OsVSi in Pnma, spin-unpolarized by r²SCAN → crystal density 10.90 g/cm3, cohesive energy 6.23 eV/atom, total DOS at the Fermi energy 0.938 per eV per atom
MoRb2TeF5 in P1 by r²SCAN+U → crystal density 3.89 g/cm3, decomposition energy ΔEd (compound minus competing phases) 81 meV per atom
SmRbTe2 in R-3m by PBEsol → crystal density 5.49 g/cm3
PtBrCl in P21 by r²SCAN+rVV10 → crystal density 7.21 g/cm3, cohesive energy 3.39 eV/atom